Simulation summary

Compound  Symmetry  System  Theory  Remark  Calculated band gap E_g [eV]
ReWSe2Te2  P3m1  -  GGA-PBEsol  -  0.0
SnZrPb2O6  Pmm2  -  HSE06@PBE  doubtful: the k-points may have missed a band edge, or a crossing of bands  3.9
ScCu2InO4  P-3m1  -  GGA-PBEsol  -  0.7
TiHf2N3  C2/m  +3.6% uniaxial strain along [001], other dimensions held  GGA-PBE  -  0.0